First-principles data

compound, space group, method, remark, result, experimental value
rhombohedral CsAgB₂F₈, "R3̄, no. 148", HSE, -, calculated minimum direct energy gap 6.09 eV; calculated E_g (with SOC) 5.95 eV, -
monoclinic CrZn₂K₂Se₄, "C2/m, no. 12", HSE, -, calculated minimum direct energy gap 3.13 eV, -
SiTe, C2, HSE, -, calculated minimum direct energy gap 1.21 eV; calculated E_g (with SOC) 0.85 eV; calculated minimum direct band gap with spin-orbit coupling 1.15 eV, "SiTe (amorphous): optical gap = 1.24 eV (mobility edge to mobility edge transition, pump-probe reflectivity)"
Cs4U(SCN)8, P4/n, HSE, -, calculated minimum direct energy gap 2.95 eV, -
hexagonal Sr₃Na₃Sb₂P, "P6̄2m, no. 189", HSE, -, calculated minimum direct energy gap 1.79 eV; calculated E_g (with SOC) 1.71 eV; calculated minimum direct band gap with spin-orbit coupling 1.71 eV, -
monoclinic aluminium niobate, "C2/m, no. 12", GW (G0W0@r2SCAN), -, calculated minimum direct energy gap 5.67 eV; quasiparticle residue at the top of the valence band 0.76; quasi-particle pole strength at the conduction band bottom 0.80; calculated E_g (with SOC) 5.44 eV; calculated minimum direct band gap with spin-orbit coupling 5.67 eV, -
monoclinic TcNa₂Br₆, "P2₁/c, no. 14", HSE, -, calculated minimum direct energy gap 2.78 eV, -
tetragonal Cr₂Cs₃Br₇, "I4/mmm, no. 139", HSE, -, calculated minimum direct energy gap 0.79 eV, -
monoclinic SnBa₂Rb₄P₄, "Cc, no. 9", HSE, -, calculated minimum direct energy gap 1.39 eV; calculated E_g (with SOC) 1.39 eV; calculated minimum direct band gap with spin-orbit coupling 1.39 eV, -
BaSrZnF6, P-31c, r²SCAN, -, calculated minimum direct energy gap 5.80 eV, -
TlCaNdCl6, P-31c, r2SCAN+rVV10, 4f levels left out, calculated minimum direct energy gap 4.68 eV; calculated E_g (with SOC) 4.34 eV; calculated minimum direct band gap with spin-orbit coupling 4.42 eV, -
trigonal AgCsSiF₆, "P312, no. 149", HSE, -, calculated minimum direct energy gap 5.45 eV; calculated E_g (with SOC) 5.31 eV; calculated minimum direct band gap with spin-orbit coupling 5.31 eV, -
trigonal LaCs₃Sb₂O₆, "P3̄m1, no. 164", HSE, -, calculated minimum direct energy gap 4.07 eV; calculated E_g (with SOC) 4.02 eV; calculated minimum direct band gap with spin-orbit coupling 4.02 eV, -
C13H13Cl2CuN3OS, P-1, r2SCAN+rVV10, -, calculated minimum direct energy gap 0.87 eV, -
C12H12N10O10S2Zn, P-1, HSE, -, calculated minimum direct energy gap 5.03 eV; calculated E_g (with SOC) 4.98 eV, -
monoclinic Ca₃S₂Cl₂, "C2/m, no. 12", HSE, -, calculated minimum direct energy gap 4.57 eV; calculated E_g (with SOC) 4.28 eV, -